Formula	Case	Theory	Average La–O(phosphoryl) bond length [Å]	Mean La–O(H2O) bond length [Å]	Number of solute–outer water hydrogen bonds with the solute as donor
aqueous [La(C2H4O7P2)(H2O)5]⁻	dodecahedral, singlet, ligand bound by 3 phosphoryl O, protonated at alcohol O; ligand, in any protonation state: 1-hydroxyethane-1,1-diphosphonate	B3LYP-D4/C-PCM with 12 explicit outer waters	2.580	2.651	7